Computed values

solid Pb2(hmds)2(OiPr)2, molecular crystal, space group P-1, 1 formula unit per primitive cell
functional: rev-vdW-DF2
mean Pb-N bond length: 2.266 Å
mean Pb-O bond length: 2.327 Å
shortest intermolecular C-H contact: 2.83 Å
shortest intermolecular H-H contact: 2.29 Å
shortest intermolecular Si-H contact: 3.54 Å
shortest intermolecular Pb-C contact: 3.92 Å